Li hopping along Si⁰-Si²⁺-O at a Si(001)/SiO2 interface, model A (entry 20: Si-Si 2.36 Å, Si-O-Si 139°) at +8.0% strain with charge +1 was studied in HSE06 (VASP, on a learned potential's structure), where its energy change in the hop equals -0.736 eV and its migration barrier equals 0.0735 eV.

Within the mean of r2SCAN and BEEF-vdW, O on Ni–Cu–Ni(111) under +7% strain is found to have a O adsorption energy at 1/4 ML of -2.91 eV, a O adsorption energy from 1/4 to 1/2 ML of -2.16 eV, a O adsorption energy from 1/2 to 1 ML of -0.69 eV, a change in work function at 1/4 ML of 0.67 eV, a upright O vibration at 1/4 ML of 425 cm⁻¹ and an energy of swapping the top two layers under oxygen of 0.36 eV/atom.

Within r2SCAN (VASP, relaxed), substitutional Sb on Si site 1 (3 Ge and 1 Si neighbours) in plane 5 of the a-Ti₀.₅₀(Si,Ge)0.50/Si₀.₅Ge₀.₅ contact (wide sample 3) is found to have a segregation energy from the bulk of -0.676 eV, a shift of the electron barrier of -0.394 eV and a volume added by the dopant of 8.63 Å³.

surface oxygen on a monolayer Pt film on Ir(111) after 1000 × 10⁻⁶ Torr·s of O₂ at 250 K was studied in PET-MAD (a learned potential), where its adsorption energy of the last O atoms equals -1.02 eV and its mean O adsorption energy equals -1.34 eV.

Within PET-MAD (a learned potential), O/Ni(1 ML)/Zn/Cu(111) (ε = -2%) is found to have a O adsorption energy at 1/4 ML of -3.53 eV, a O adsorption energy from 1/4 to 1/2 ML of -2.52 eV, a O adsorption energy from 1/2 to 1 ML of -0.843 eV and a upright O vibration at 1/4 ML of 543 cm⁻¹.

Within r2SCAN (our DFT code, relaxing), the Σ7(123) GB of Mo containing two Mo vacancies (spacious site and tight site) is found to have a segregation energy per defect of -3.09 eV, a boundary energy of 2.03 J/m², an excess volume of 0.254 Å and a specific resistance of 0.7472 fΩ m².

Ga for Si in plane 2 (site 1, with 3 Ge and 1 Si as neighbours) at a contact of amorphous Ti0.50(Si,Ge)0.50 on Si0.5Ge0.5, sample 4 was studied in r2SCAN (VASP, relaxed), where its segregation energy from the bulk equals -0.505 eV, its shift of the electron barrier equals 0.189 eV and its volume added by the dopant equals 1.25 Å³.

Within DFT-r2SCAN, the Cu Σ5(310) grain boundary is found to have a boundary energy of 0.969 J/m², an excess volume of 0.283 Å and a specific resistance of 0.1512 fΩ m².

Within PET-MAD (a learned potential), a Σ5(310) boundary in molybdenum modeled in a 3-fold cell with an interstitial carbon impurity at site 1 is found to have a segregation energy per defect of -2.16 eV, a boundary energy of 0.911 J/m² and an excess volume of 0.283 Å.

the σ-bond insertion of SiF₂ into H₃Si–Br was studied in OrbMol (a learned potential, on PBE0 structures), where its binding energy of the complex equals 13.92 kJ/mol, its insertion barrier equals 63.06 kJ/mol and its reaction energy equals -121.27 kJ/mol.

Within r2SCAN (our DFT code, on a learned potential's structure, coarse mesh), a grain boundary on the (101̄2) plane in Ru is found to have a boundary energy of 0.978 J/m².

Within r2SCAN (VASP, relaxed, spin orbit: False), substitutional Sb on Si site 10 (7 Ti and 1 Si neighbors) in the film of the amorphous Ti₀.₅₀Si₀.₅₀/Si contact (sample 27) is found to have a segregation energy from the bulk of -0.438 eV, a shift of the electron barrier of 0.0032 eV and a volume added by the dopant of 6.56 Å³.

a Σ5(310) grain boundary in Ir (structure 2) was studied in PET-MAD (a learned potential), where its boundary energy equals 1.76 J/m² and its excess volume equals 0.305 Å.

the O→Si⁴⁺→O hop of H around site 31 in a-SiO₂ model E (net charge -1, Si-O-Si bond angles of 120° and 120°) was studied in PET-MAD (a learned potential), where its formation energy relative to the atom in crystalline Si and a host with the same charge equals -0.776 eV and its migration barrier equals 0.975 eV.

S for Ge in the film (site 2, with 2 Ti, 2 Ge and 2 Si as neighbours) at a contact of amorphous Ti0.50(Si,Ge)0.50 on Si0.5Ge0.5, sample 20 was studied in DFT-r2SCAN (remark: the film changed), where its volume added by the dopant equals 2.88 Å³, its energy left once the dopant is taken out equals -0.20 eV and its volume change left once the dopant is taken out, in size equals 1.3 Å³.

Within a tunnelling model on r2SCAN (our DFT code, unrelaxed), Ga for Si in plane 4 (site 1, with 4 Si as neighbours) at a contact of amorphous Co0.50Si0.50 on Si, sample 2 is found to have a log10 of the contact resistivity in Ω cm² of -9.40.

Within MP2 (Psi4), the reaction in which F(H₃C)(H₃SiO)Si–SiF₃ eliminates SiF₂ is found to have a barrier of 1.955 eV and a reaction energy of 1.131 eV.

Within DFT-HSE06, O migration along the O-Si⁴⁺-O path in a-SiO₂ (model A, site 123, Si-O-Si angles 155° and 147°) is found to have an energy change in the hop of 0.018 eV and a migration barrier of 1.91 eV.

Within PET-MAD (a learned potential, unrelaxed), B in a void of the film (site 1, with 3 Ti and 5 Ge as neighbours) at a contact of amorphous Ti0.50Ge0.50 on Ge, sample 2 is found to have a segregation energy from the bulk of -0.579 eV.

Within a tunnelling model on HSE06 + spin-orbit coupling, the arsenic dopant replacing silicon at site 3 of atomic plane 3 (coordinated by 4 Si) at the interface between silicon and amorphous Y₀.₃₃Si₀.₆₇, sample 4 is found to have a log10 of the contact resistivity in Ω cm² of -9.34.

Within PET-MAD (a learned potential), P hopping along Si³⁺-O-Si⁴⁺ at a Si(001)/SiO2 interface, model B (across 3: Si-O-Si 128°) is found to have an energy change in the hop of 0.325 eV and a migration barrier of 1.51 eV.

the gallium dopant replacing germanium at site 1 of atomic plane 3 (coordinated by 4 Ge) at the interface between germanium and amorphous Ti₀.₅₀Ge₀.₅₀, sample 2 was studied in r2SCAN (VASP, relaxed), where its segregation energy from the bulk equals 0.00790 eV, its shift of the electron barrier equals 0.298 eV and its volume added by the dopant equals -3.66 Å³.

Within r2SCAN (our DFT code, relaxing), a Σ17(530) grain boundary in W (structure 2) with B at interstitial site 1 and C at interstitial site 2 is found to have a segregation energy per defect of -3.68 eV, a boundary energy of -1.16 J/m², an excess volume of 0.487 Å and a specific resistance of 1.335 fΩ m².

Within LDA (SIESTA, on a learned potential's structure, single-ζ), a Σ5(310) boundary in copper modeled in a 2-fold cell with an interstitial sulfur impurity at site 1 is found to have a specific resistance of 0.4412 fΩ m².